DFT results

[LAK on r2SCAN geometries] a-In-Zn-O (cation ratio In:Zn = 5:1), In atom (bonded to 5 O; 3.24 Å from the defect) at an O vacancy holding two H (charge +2; as one H on metal and a hydroxyl; the missing O was bonded to 2 In and 1 Zn; nearest metals Zn at 1.9 Å, In at 2.3 Å, In at 2.5 Å, Zn at 2.7 Å and In at 3.4 Å) (remark: such values missed their lab check, which had only other elements; a learned potential made the glass): ¹¹⁵In NQCC (C_Q) = -169 MHz
[r²SCAN] low-density a-InGaZnO4 (ρ = 4.75 g/cm³), In atom (with a share of the trapped electrons; neighbours O at 2.14, 2.22 and 2.27 Å; nearest metal Ga at 3.00 Å; 1.71 Å from the defect) at an O vacancy holding one H (charge -1; as H on metal; the missing O was bonded to 2 In, 1 Ga and 1 Zn; nearest metals In at 1.7 Å, Ga at 2.0 Å, In at 2.4 Å, Zn at 2.7 Å and Zn at 3.4 Å) (remark: such values missed their lab check, which had only other elements; a learned potential made the glass; it may ionize in a larger cell; metals trap two of the electrons, and in HSE06 such forms are almost never as stable as charge +1; the sign means little, as η is near 1): ¹¹⁵In NQCC (C_Q) = 310 MHz, electric field gradient asymmetry parameter = 0.91